DFT results

film of Im-3m K(110) on I-42d CuGaTe2(110)
functional: r²SCAN+rVV10
remark: this method failed a lab check: work of separation
work of separation: 1.05 J/m2

film of P6_3/mmc InGaO3(0001) on Fm-3m CaS(100)
functional: r²SCAN+rVV10
work of separation: 0.711 J/m2
shortest nearest-neighbour distance across the interface: 2.26 angstrom
interface dipole potential step ΔV: 0.667 eV

film of P4_2/mnm MgF2(110) on Pnma Ca3SiO(001)
functional: r²SCAN+rVV10
work of separation: 0.869 J/m2
shortest nearest-neighbour distance across the interface: 2.33 angstrom
interface dipole potential step ΔV: 0.991 eV

film of Fd-3m ZnGa2O4(100) on Pm-3m RbAu(100), fit 2
functional: r²SCAN+rVV10
work of separation: 1.68 J/m2
shortest nearest-neighbour distance across the interface: 2.17 angstrom
interface dipole potential step ΔV: 0.792 eV

film of Im-3m Li(110) on I4/mcm Ta2Ni(110), fit 3
functional: r²SCAN+rVV10
work of separation: 2.30 J/m2
shortest nearest-neighbour distance across the interface: 2.69 angstrom
interfacial contact potential: -0.660 eV

Ir(111)/SnO2(101) stack
functional: r²SCAN+rVV10
remark: this method failed a lab check: a work of adhesion's change between two substrates
work of separation: 2.09 J/m2
work of adhesion (capped at twice the metal surface energy): 2.09 J/m2
contact angle: 106 deg

film of F-43m CdTe(110) on Fm-3m NaF(100), fit 2
functional: r²SCAN+rVV10
work of separation: 0.158 J/m2
shortest nearest-neighbour distance across the interface: 2.38 angstrom
interface dipole potential step ΔV: 1.36 eV

film of P6_3/mmc NbSe2(0001) on F-43m SiC(110)
functional: r²SCAN+rVV10
remark: this method failed a lab check: work of separation
work of separation: 0.676 J/m2

film of Fm-3m CaF2(110) on R-3 Y6WO12(01-12)
functional: r²SCAN+rVV10
work of separation: 1.56 J/m2
shortest nearest-neighbour distance across the interface: 2.24 angstrom
interface dipole potential step ΔV: 0.726 eV

film of P-6m2 MoP(10-10) on Im-3m W(100), fit 3
functional: r²SCAN+rVV10
work of separation: 4.94 J/m2
shortest nearest-neighbour distance across the interface: 2.32 angstrom
interfacial contact potential: 1.05 eV

film of F-43m ZnSe(110) on R-3m SrZrN2(10-14)
functional: r²SCAN+rVV10
work of separation: 0.810 J/m2
shortest nearest-neighbour distance across the interface: 1.93 angstrom
interface dipole potential step ΔV: 2.34 eV

P63/mmc AgAlO2(10-10) on F-43m BeTe(110)
functional: r²SCAN+rVV10
work of separation: 0.719 J/m2
shortest nearest-neighbour distance across the interface: 1.60 angstrom
interface dipole potential step ΔV: -1.13 eV

film of P-3m1 SnS2(0001) on P-3m1 SrMg2N2(0001)
functional: r²SCAN+rVV10
work of separation: 0.757 J/m2
shortest nearest-neighbour distance across the interface: 2.62 angstrom
interface dipole potential step ΔV: 1.68 eV

film of R-3c Cr2O3(10-11) on Fm-3m BaTe(100)
functional: r²SCAN+rVV10
work of separation: 0.895 J/m2
shortest nearest-neighbour distance across the interface: 2.55 angstrom
interface dipole potential step ΔV: 0.906 eV

film of Fm-3m Pd(100) on Fm-3m BaS(100)
functional: r²SCAN+rVV10
remark: this method failed a lab check: work of separation
work of separation: 1.51 J/m2

film of Pnma ThS2(001) on P6_3mc CdSe(10-10)
functional: r²SCAN+rVV10
work of separation: 1.01 J/m2
shortest nearest-neighbour distance across the interface: 2.54 angstrom
interface dipole potential step ΔV: -0.291 eV